Al3PSb2 (Imm2), on the lattice of Ga3PSb2 / DFT (LDA) / Debye characteristic temperature from elastic data: 347.7 K
LaNi4Cu (P-6m2), +1.5% uniaxial strain along [0001] / DFT (PBEsol) (remark: doubtful) / magnetic moment per atom: 0.07 Bohr magnetons per atom